Relaxed structures from a DFT study of Gd on Al's site in YAl3N4 (Cm)

They can include metastable forms and reference structures, such as a clean host or a free molecule. Learned potentials proposed many of the starting structures, and made any amorphous part.

A periodic cell (Al26GdN36Y9), relaxed in DD-RSH-CAM with forces of up to 0.12 eV/Å left:
72
Lattice="0 -9.8123 0 9.1326 0 5.0285 -8.6343 -4.9061 5.0669" pbc="T T T"
Y 0.045 -9.81 0.032
N 0.153 -4.902 1.313
N 0.141 -8.169 1.379
N 0.142 -1.636 1.381
Al 1.865 -4.901 2.041
Al 1.9 -8.107 2.056
Al 1.901 -1.695 2.057
Al -1.435 -8.16 2.378
Al -1.32 -4.905 2.439
Al -1.435 -1.65 2.38
N -1.511 -9.811 3.31
N 4.749 -8.182 3.375
N -1.218 -6.554 3.413
N 4.706 -4.904 3.437
N -1.217 -3.257 3.412
N 4.75 -1.625 3.374
N -4.729 -9.805 3.915
N 1.493 -7.942 3.899
N 1.267 -4.9 3.9
N 1.496 -1.86 3.9
N -4.597 -6.53 3.973
N 7.183 -6.549 3.988
N -4.596 -3.268 3.974
N 7.183 -3.251 3.989
Al 6.331 -8.183 4.426
Al 0.425 -6.492 4.41
Al 0.426 -3.309 4.41
Al 6.331 -1.617 4.426
Al -5.531 -11.468 4.467
Gd 0.424 -9.807 4.536
Al -5.532 -8.144 4.467
Al -5.504 -4.9 4.471
Al 6.307 -4.9 4.482
Y -2.865 -9.809 5.035
Y 3.165 -4.902 5.01
Y -2.665 -13.07 5.059
Y 3.351 -8.132 5.059
Y -2.665 -6.545 5.059
Y 3.353 -1.676 5.06
N -2.54 -11.415 6.384
N 3.274 -9.809 6.357
N -2.54 -8.202 6.382
N 5.94 -8.153 6.434
N 3.351 -6.493 6.396
N -2.541 -4.901 6.381
N 3.352 -3.313 6.397
N 5.94 -1.65 6.433
N -5.779 -11.42 6.474
N -5.778 -8.195 6.474
N 0.1 -6.545 6.508
N -5.818 -4.901 6.508
N 6.037 -4.902 6.511
N 0.1 -3.256 6.507
N 0.088 -9.806 6.857
Al 5.029 -9.808 7.117
Al 5.046 -6.501 7.129
Al -0.846 -4.901 7.138
Al 5.047 -3.302 7.129
Al -0.883 -11.432 7.218
Al -0.884 -8.181 7.218
Al -4.018 -11.442 7.499
Al -4.018 -8.178 7.498
Al 1.874 -6.53 7.495
Al -4.036 -4.904 7.471
Al 1.874 -3.277 7.495
Al 1.898 -9.81 7.592
N 2.006 -11.488 8.513
N 2.006 -8.131 8.513
N 2.003 -4.903 8.497
N -1.384 -4.9 9.019
Y 0.496 -11.456 10.091
Y 0.496 -8.16 10.092

A periodic cell (Al26GdN36Y9, charge -1, net moment 1 μB), relaxed in DD-RSH-CAM with forces of up to 0.12 eV/Å left:
72
Lattice="0 -9.8123 0 9.1326 0 5.0285 -8.6343 -4.9061 5.0669" pbc="T T T"
N 0.143 -4.908 1.316
N 0.149 -8.155 1.352
N 0.151 -1.657 1.356
Al 1.896 -8.096 2.055
Al 1.854 -4.906 2.05
Al 1.899 -1.715 2.058
Al -1.412 -8.158 2.37
Al -1.348 -4.91 2.427
Al -1.414 -1.659 2.369
N -1.442 -9.815 3.257
N 4.767 -8.162 3.365
N -1.248 -6.546 3.411
N 4.706 -4.908 3.433
N -1.248 -3.272 3.409
N 4.771 -1.655 3.362
N 1.461 -7.857 3.87
N 1.251 -4.905 3.904
N 1.469 -1.959 3.874
N -4.664 -9.808 3.95
N -4.599 -6.533 3.958
N 7.191 -6.546 3.979
N -4.598 -3.272 3.958
N 7.192 -3.261 3.979
Al 6.333 -8.178 4.431
Al 0.399 -6.474 4.406
Al 0.399 -3.337 4.406
Al 6.335 -1.629 4.428
Al -5.506 -11.461 4.472
Gd 0.528 -9.819 4.522
Al -5.506 -8.158 4.473
Al -5.51 -4.903 4.453
Al 6.304 -4.903 4.475
Y -2.761 -9.812 5.005
Y 3.323 -8.185 5.002
Y 3.157 -4.903 5.006
Y 3.332 -1.623 5.002
Y -2.682 -13.078 5.067
Y -2.683 -6.545 5.067
Y -8.575 -4.907 5.098
N -2.535 -11.413 6.378
N 3.332 -9.811 6.414
N -2.533 -8.211 6.376
N 5.965 -8.151 6.431
N 3.343 -6.515 6.372
N -2.561 -4.905 6.397
N 3.342 -3.292 6.372
N 5.963 -1.657 6.43
N -5.774 -11.416 6.468
N -5.773 -8.206 6.468
N 0.09 -6.545 6.519
N -5.836 -4.905 6.466
N 6.02 -4.905 6.49
N 0.088 -3.262 6.518
N 0.114 -9.81 6.859
Al 5.056 -9.809 7.122
Al 5.035 -6.52 7.107
Al 5.035 -3.289 7.107
Al -0.876 -11.432 7.207
Al -0.874 -8.187 7.206
Al -0.859 -4.903 7.151
Al -4.016 -11.431 7.492
Al -4.014 -8.197 7.491
Al 1.885 -6.539 7.485
Al -4.082 -4.908 7.496
Al 1.884 -3.273 7.483
Al 1.929 -9.812 7.592
N 2.03 -11.486 8.518
N 2.03 -8.138 8.518
N 2 -4.904 8.478
N -1.381 -4.903 9.029
Y 0.505 -11.45 10.074
Y 0.506 -8.176 10.075

A periodic cell (Al26GdN36Y9, charge -2, net moment 2 μB), relaxed in DD-RSH-CAM:
72
Lattice="0 -9.8123 0 9.1326 0 5.0285 -8.6343 -4.9061 5.0669" pbc="T T T"
Y 0.036 -9.813 0.054
N 0.145 -4.906 1.239
N 0.168 -8.137 1.344
N 0.172 -1.674 1.349
Al 1.821 -4.906 2.033
Al 1.908 -8.093 2.051
Al 1.911 -1.718 2.054
Al -1.446 -8.13 2.31
Al -1.446 -1.681 2.311
Al -1.344 -4.906 2.363
N -1.578 -9.811 3.052
N -1.251 -6.521 3.312
N -1.251 -3.291 3.312
N 4.713 -8.197 3.39
N 4.715 -1.615 3.389
N 4.624 -4.906 3.511
N 1.522 -7.921 3.885
N 1.186 -4.906 3.88
N 1.529 -1.892 3.889
N -4.604 -9.812 3.964
N 7.227 -9.811 3.98
N -4.539 -6.535 4.001
N 7.164 -6.544 3.978
N -4.536 -3.276 4.001
N 7.164 -3.267 3.979
Al 6.306 -8.171 4.415
Al 0.371 -6.544 4.358
Al 0.374 -3.269 4.357
Al 6.308 -1.64 4.414
Al -5.451 -11.452 4.498
Gd 0.369 -9.816 4.476
Al -5.451 -8.171 4.498
Al -5.452 -4.905 4.512
Al 6.269 -4.905 4.481
Y -2.648 -9.81 5.047
Y 3.058 -4.905 5.037
Y -2.578 -13.021 5.077
Y 3.351 -8.136 5.098
Y -2.578 -6.605 5.076
Y 3.358 -1.677 5.101
N 3.343 -9.812 6.402
N 5.92 -8.114 6.39
N 3.347 -6.482 6.424
N -2.529 -4.906 6.372
N 3.347 -3.331 6.426
N 5.92 -1.696 6.389
N -5.796 -11.411 6.488
N -2.634 -11.408 6.467
N -5.795 -8.213 6.487
N -2.633 -8.217 6.469
N -5.808 -4.906 6.514
N 6.014 -4.907 6.484
N 0.108 -6.525 6.595
N 0.105 -3.286 6.592
N 0.139 -9.812 6.926
Al 5.053 -6.492 7.136
Al 5.054 -3.319 7.137
Al -0.901 -11.419 7.163
Al 5.142 -9.81 7.155
Al -0.899 -8.203 7.163
Al -0.846 -4.906 7.177
Al -4.088 -11.428 7.534
Al -4.087 -8.196 7.534
Al 1.891 -6.527 7.542
Al -4.032 -4.906 7.468
Al 1.89 -3.285 7.541
Al 1.943 -9.812 7.604
N 2.092 -11.484 8.533
N 2.092 -8.14 8.534
N 2.043 -4.904 8.558
Y 0.504 -11.455 10.021
Y 0.505 -8.166 10.022

A periodic cell (Al26GdN36Y9, charge +1, net moment 1 μB), relaxed in DD-RSH-CAM:
72
Lattice="0 -9.8123 0 9.1326 0 5.0285 -8.6343 -4.9061 5.0669" pbc="T T T"
Y 0.052 -9.834 0.083
Y 0.002 -3.22 0.064
N 0.154 -4.89 1.308
N 0.14 -8.18 1.371
N 0.212 -1.615 1.58
Al 1.913 -8.094 2.048
Al 1.879 -4.904 2.033
Al 2.071 -1.678 2.003
Al -1.457 -8.144 2.367
Al -1.343 -4.912 2.43
Al -1.499 -1.643 2.44
N -1.554 -9.788 3.316
N 4.756 -8.178 3.378
N -1.215 -6.551 3.405
N 4.716 -4.903 3.441
N -1.252 -3.267 3.417
N 4.714 -1.623 3.394
N 1.426 -1.872 3.787
N -4.743 -9.804 3.896
N 1.499 -7.939 3.887
N 1.28 -4.895 3.889
N -4.596 -6.53 3.972
N 7.194 -6.548 3.979
N -4.608 -3.267 3.954
N 7.207 -3.241 4.01
Al -5.54 -11.466 4.445
Al 6.34 -8.181 4.427
Al -5.532 -8.147 4.443
Al 0.43 -6.488 4.402
Al -5.501 -4.896 4.449
Al 0.378 -3.357 4.408
Al 6.317 -1.617 4.431
Gd 0.38 -9.768 4.507
Al 6.32 -4.902 4.483
Y 3.177 -4.92 5.015
Y 3.282 -1.675 5.048
Y -2.695 -13.077 5.074
Y -2.898 -9.793 5.056
Y 3.356 -8.128 5.062
Y -2.658 -6.545 5.063
N 3.267 -9.821 6.343
N -2.537 -11.411 6.376
N -2.519 -8.19 6.398
N 5.933 -8.149 6.425
N 3.34 -6.5 6.413
N -2.524 -4.908 6.395
N 3.339 -3.304 6.376
N 5.949 -1.651 6.434
N -5.773 -11.415 6.463
N -5.74 -8.203 6.455
N 0.11 -6.54 6.502
N -5.783 -4.892 6.493
N 6.029 -4.904 6.503
N 0.11 -3.253 6.478
N 0.094 -9.801 6.825
Al 5.025 -9.804 7.111
Al 5.041 -6.503 7.13
Al -0.829 -4.906 7.144
Al 5.037 -3.304 7.119
Al -0.879 -11.424 7.204
Al -0.86 -8.174 7.228
Al -4.004 -11.439 7.504
Al -3.985 -8.185 7.513
Al 1.856 -6.529 7.5
Al -4.008 -4.892 7.483
Al 1.867 -3.278 7.495
Al 1.887 -9.804 7.588
N 1.994 -11.485 8.499
N 1.969 -8.128 8.542
N 1.977 -4.898 8.519
N -1.365 -4.909 9.04
Y 0.5 -11.454 10.082

A periodic cell (Al26GdN36Y9, charge +2), relaxed in DD-RSH-CAM:
72
Lattice="0 -9.8123 0 9.1326 0 5.0285 -8.6343 -4.9061 5.0669" pbc="T T T"
Y 0.036 -3.148 0.037
Y -0.046 -9.787 0.134
N 0.133 -4.813 1.3
N 0.179 -8.142 1.462
N 0.308 -1.552 1.669
Al 2.143 -1.607 1.692
Al 1.999 -7.928 2.042
Al 1.838 -4.808 2.059
Al -1.532 -8.02 2.284
Al -1.492 -1.722 2.416
Al -1.336 -4.853 2.453
N -1.746 -9.756 3.06
N 4.748 -8.146 3.372
N -1.211 -6.507 3.415
N 4.743 -4.89 3.427
N 4.636 -1.652 3.42
N -1.27 -3.241 3.51
Gd 0.412 -9.662 3.769
N 1.609 -7.732 3.874
N -4.665 -6.559 3.946
N 1.251 -4.71 3.935
N -4.639 -3.299 3.949
N -4.618 -9.834 3.96
N 7.224 -3.217 3.991
N 7.179 -0.032 4.017
Al -5.499 -11.452 4.44
Al -5.521 -8.242 4.354
Al 6.333 -8.132 4.397
Al 0.439 -6.394 4.394
Al -5.534 -4.904 4.403
Al 6.348 -4.904 4.458
Al 6.243 -1.629 4.499
Al 0.277 -3.284 4.706
N 1.006 -11.375 5.007
Y -2.715 -9.839 5.048
Y -2.731 -6.562 5.002
Y 3.177 -4.979 4.983
Y -8.577 -11.416 5.072
Y 3.377 -8.202 5.111
Y -2.777 -3.323 5.106
Y 3.212 -1.723 5.144
N 0.478 -10.451 6.16
N -2.512 -11.462 6.379
N -5.758 -11.314 6.441
N 3.52 -9.894 6.41
N -5.753 -8.172 6.429
N -2.538 -8.187 6.384
N 5.942 -8.058 6.355
N 3.31 -6.535 6.415
N -2.566 -4.999 6.41
N 3.318 -3.413 6.411
N 5.995 -1.755 6.425
N -5.759 -14.63 6.534
N 0.096 -6.537 6.536
N 6.041 -4.909 6.493
N 0.037 -3.455 6.663
Al -0.816 -11.602 7.12
Al 5.014 -6.484 7.093
Al 5.027 -3.345 7.112
Al 5.247 -9.831 7.17
Al -0.907 -4.954 7.22
Al -1.032 -7.827 7.273
Al 2.002 -9.974 7.445
Al -3.988 -11.409 7.496
Al -4.015 -8.188 7.51
Al 1.846 -6.591 7.506
Al -4.006 -4.902 7.538
Al 1.842 -3.375 7.53
N 1.931 -8.298 8.44
N 2.021 -11.545 8.501
N 1.92 -4.999 8.597
N -1.353 -11.423 8.986

A periodic cell (Al26GdN36Y9, charge +1, net moment 1 μB), relaxed in DD-RSH-CAM with forces of up to 0.11 eV/Å left:
72
Lattice="0 -9.8123 0 9.1326 0 5.0285 -8.6343 -4.9061 5.0669" pbc="T T T"
Y -0.004 -9.77 0.099
N 0.14 -4.797 1.315
N 0.18 -8.122 1.44
N 0.263 -1.535 1.604
Al 2.134 -1.597 1.85
Al 2 -7.923 2.013
Al 1.846 -4.78 2.062
Al -1.52 -8.04 2.292
Al -1.492 -1.702 2.385
Al -1.329 -4.832 2.462
N -1.692 -9.756 3.079
N 4.743 -8.172 3.376
N -1.21 -6.493 3.404
N 4.744 -4.901 3.425
N 4.691 -1.666 3.406
N -1.253 -3.209 3.515
Gd 0.479 -9.722 3.738
N -4.61 -9.833 3.939
N 1.606 -7.731 3.851
N -4.638 -6.556 3.936
N -4.636 -3.287 3.917
N 1.241 -4.69 3.957
N 7.197 -0.042 4.018
Al -5.494 -11.448 4.44
Al -5.506 -8.229 4.374
Al 6.326 -8.161 4.417
Al 0.439 -6.397 4.387
Al -5.522 -4.904 4.416
Al 6.345 -4.909 4.467
Al 6.268 -1.647 4.481
Al 0.273 -3.237 4.757
Y -2.694 -9.861 5.035
Y -2.711 -6.585 5.008
Y 3.178 -4.968 4.981
Y 3.148 -1.706 5.048
Y -8.592 -11.395 5.074
Y 3.362 -8.203 5.1
Y -8.575 -8.042 5.098
Y -2.783 -3.335 5.089
N 0.924 -11.283 5.197
N -2.537 -11.491 6.382
N -5.751 -11.304 6.441
N 0.373 -10.382 6.352
N 3.465 -9.913 6.381
N -5.751 -8.165 6.41
N -2.531 -8.217 6.377
N 5.934 -8.081 6.37
N 3.324 -6.534 6.402
N -2.562 -5.004 6.4
N -5.743 -4.8 6.446
N 3.304 -3.37 6.369
N 5.993 -1.746 6.417
N 0.1 -6.56 6.531
N 6.035 -4.9 6.49
N 0.022 -3.464 6.697
Al 5.192 -9.842 7.139
Al 5.024 -6.488 7.097
Al 5.013 -3.32 7.085
Al -0.863 -11.617 7.168
Al -0.971 -7.943 7.225
Al -0.908 -4.984 7.222
Al -3.998 -11.424 7.499
Al 1.972 -9.975 7.465
Al -4.008 -8.196 7.5
Al 1.861 -6.59 7.499
Al -4.017 -4.918 7.515
Al 1.85 -3.361 7.522
N 1.961 -8.282 8.443
N 2.027 -11.55 8.523
N 1.954 -4.995 8.558
N -1.389 -11.449 9.019
N -1.383 -8.164 9.034
